Relaxed structures from a DFT study of the aqueous equilibrium [NiI(H2O)5]⁺ + I⁻ ⇌ [NiI2(H2O)4] + H2O

They can include metastable forms and fragments. Learned potentials proposed many of the starting structures.

A dissolved species (8 H, 2 I, 1 Ni and 4 O atoms, triplet), relaxed in B3LYP-D4 in a continuum of water:
15
pbc="F F F"
Ni -0.003 0.001 0.002
I 2.282 1.531 -0.422
I -2.288 -1.528 0.429
O -0.424 1.101 1.749
O 1.125 -1.382 1.125
O 0.421 -1.097 -1.747
O -1.125 1.381 -1.13
H -1.378 1.119 1.938
H -0.159 2.033 1.671
H 1.862 -0.965 1.603
H 0.594 -1.829 1.805
H 1.376 -1.114 -1.933
H 0.158 -2.029 -1.667
H -0.585 1.82 -1.808
H -1.856 0.959 -1.614

A dissolved species (6 H, 2 I, 1 Ni and 3 O atoms, triplet), relaxed in B3LYP-D4 in a continuum of water:
12
pbc="F F F"
Ni -0.073 0.085 0.527
I 1.676 2.116 0.881
I -2.013 -1.73 1.029
O 1.31 -1.204 1.389
O 0.395 -0.429 -1.409
O -1.542 1.469 0.036
H -2.299 1.095 -0.447
H 1.163 -2.145 1.192
H 0.738 0.314 -1.935
H -0.363 -0.768 -1.914
H 2.235 -1.021 1.15
H -1.226 2.217 -0.499

A dissolved species (8 H, 2 I, 1 Ni and 4 O atoms, triplet), relaxed in B3LYP-D4 in a continuum of water:
15
pbc="F F F"
Ni 0.087 0.053 0.042
I 0.606 -1.856 2.008
I -0.471 1.935 -1.942
O -1.107 1.136 1.399
O -1.56 -1.096 -0.601
O 1.341 -0.977 -1.303
O 1.737 1.197 0.676
H -2.286 -0.556 -0.954
H 2.096 1.738 -0.047
H -1.818 1.629 0.956
H 1.057 -0.859 -2.225
H -1.551 0.566 2.048
H -1.95 -1.618 0.121
H 2.478 0.644 0.975
H 1.342 -1.937 -1.152

A dissolved species (8 H, 2 I, 1 Ni and 4 O atoms, triplet), relaxed in B3LYP-D4 in a continuum of water:
15
pbc="F F F"
Ni 0.346 -0.035 0.026
I 2.258 -0.448 -1.944
I 1.977 -0.004 2.269
O -0.01 -2.103 0.245
O -1.32 0.328 1.306
O -1.139 -0.067 -1.503
O 0.47 2.056 -0.209
H 0.418 -2.611 -0.466
H 0.403 -2.427 1.064
H -1.032 0.35 2.234
H -1.971 -0.392 1.261
H -0.717 -0.169 -2.374
H -1.625 0.773 -1.557
H 1.085 2.274 -0.931
H 0.857 2.475 0.579

A dissolved species with 12 outer waters (32 H, 2 I, 1 Ni and 16 O atoms, triplet), relaxed in B3LYP-D4 in a continuum of water:
51
pbc="F F F"
Ni 0.504 -0.805 -0.45
I 2.974 0.483 -1.166
I -1.783 -2.389 0.224
O 0.256 0.386 1.253
O 1.693 -2.163 0.668
O 0.719 -1.988 -2.172
O -0.588 0.572 -1.56
H -0.699 0.59 1.443
H 0.714 1.26 1.222
H 2.622 -1.903 0.545
H 1.515 -2.039 1.644
H 1.448 -1.648 -2.715
H 1 -2.908 -1.907
H -0.208 0.748 -2.464
H -1.556 0.394 -1.683
O -3.26 0.159 -1.778
H -3.312 -0.637 -1.215
H -3.7 0.853 -1.261
O -2.353 0.807 1.788
H -2.672 1.641 1.351
H -2.727 0.068 1.276
O 1.532 2.826 1.073
H 1.87 3.279 1.862
H 2.316 2.564 0.555
O 1.529 -4.326 -1.128
H 2.457 -4.455 -1.434
H 1.609 -3.81 -0.3
O 1.141 -1.424 3.172
H 0.84 -0.623 2.69
H 0.298 -1.829 3.492
O 0.608 1.272 -3.872
H 0.527 2.25 -3.739
H 1.518 1.069 -3.596
O 0.235 3.928 -3.255
H -0.02 3.778 -2.311
H 1.056 4.441 -3.217
O 4.119 -4.601 -2.086
H 4.724 -5.053 -1.477
H 4.51 -3.72 -2.204
O -0.576 3.189 -0.722
H -0.576 2.232 -0.971
H 0.143 3.251 -0.057
O -2.956 3.167 0.627
H -2.125 3.254 0.095
H -3.678 3.193 -0.019
O -2.515 0.066 4.43
H -2.486 0.434 3.514
H -1.899 0.614 4.94
O -1.366 -2.391 3.856
H -1.624 -2.513 2.922
H -1.794 -1.538 4.113
